First-principles data

L10 NiCu (P4/mmm) by DFT (r2SCAN) → net spin moment 0.18 μB/atom
Cs2ZnMn2TeF6 (C2221, #20) by DFT (r2SCAN) → net spin moment 0.00 μB/atom
Ni4Si3 (Pmc21, #26) by DFT (r2SCAN) → net spin moment 0.00 μB/atom
chalcopyrite CuGaS2 (I-42d) by DFT (r2SCAN) → net spin moment 0.00 μB/atom
CdZn2CrN4 (I-4, #82) by DFT (r2SCAN) → net spin moment 0.00 μB/atom
Sr2LaYFe2Al2O11 (P4/mmm) by r²SCAN+U → net spin moment 0.00 μB/atom
AgGeSiTe4 (P21/c) by r²SCAN+rVV10 → net spin moment 0.00 μB/atom
GdCo (I41/amd, #141) by DFT (r2SCAN) → net spin moment 3.33 μB/atom
CrRh3O6 (P21/c, #14) by hybrid DFT (HSE06) → net spin moment 0.00 μB/atom
HfMn7Co16Si8 (Fm-3m, #225) by DFT (r2SCAN) → net spin moment 1.16 μB/atom
MgPdV2O6 (Amm2, #38) by r²SCAN+U (remark: the magnetic order is undecided) → net spin moment 0.20 μB/atom
CoBe3 (Pm-3m, #221) by DFT (PBEsol) → net spin moment 0.00 μB/atom
Mn2Ti3N5 (R-3m, #166) by r²SCAN+U → net spin moment 0.00 μB/atom
Zr2WN4 (Pmmn, #59) by DFT (r2SCAN) → net spin moment 0.00 μB/atom
FeScW2O6F6 (R3, #146) by r²SCAN+U+rVV10 → net spin moment 0.00 μB/atom
Ba2Ru2ZnSb4 (I4/mmm, #139) by DFT (r2SCAN) → net spin moment 0.00 μB/atom